Calculated properties

At the r²SCAN level, a CaCu5-type LaNi5(10-11) slab shows a surface energy γ of 1.93 J/m².

According to r²SCAN, a Sr3Co2O6(10-11) slab (space group R-3c) (remark: may be polar) has a surface energy γ of 1.11 J/m².

At the r2SCAN+rVV10 level, a SiTeS(001) slab (space group C2/m) shows a surface energy γ of 0.10 J/m².

At the r2SCAN+rVV10 level, the (001) surface of ScAsTe (space group P4/nmm) shows a surface energy γ of 0.36 J/m².

At the r2SCAN+rVV10 level, a CuHgTe2(211) slab (space group I-42d) shows a surface energy γ of 0.42 J/m².

At the GGA-PBEsol level, a HfZrC(201) slab (space group C2/m) shows a surface energy γ of 2.06 J/m².

According to r²SCAN, a pyrochlore La2Hf2O7(111) slab has a surface energy γ of 1.20 J/m².

At the r²SCAN level, a Mg3Cu3Ga8(100) slab (space group Immm) shows a surface energy γ of 0.92 J/m².

At the r²SCAN level, an YMoC2(101) slab (space group Pnma) shows a surface energy γ of 1.64 J/m².

According to r²SCAN, a Pt11In5(210) slab (space group P2/m) has a surface energy γ of 1.35 J/m².

At the r²SCAN level, the (110) surface of Ag2B2Se3S (space group C2) shows a surface energy γ of 0.31 J/m².

At the r2SCAN+D4 level, a CF4(31-2) slab (space group C2/c) shows a surface energy γ of 0.07 J/m².

At the r²SCAN level, an YWC2(001) slab (space group Pnma) shows a surface energy γ of 1.84 J/m².

According to r²SCAN, an Ag2HgSiSeS3(001) slab (space group Cm) (remark: may be polar) has a surface energy γ of 0.90 J/m².

At the r²SCAN level, a Mn2CoSn(112) slab (space group Imm2) shows a surface energy γ of 1.03 J/m².

At the r²SCAN level, a Sc3Co8Sn(10-11) slab (space group R3m) shows a surface energy γ of 1.95 J/m².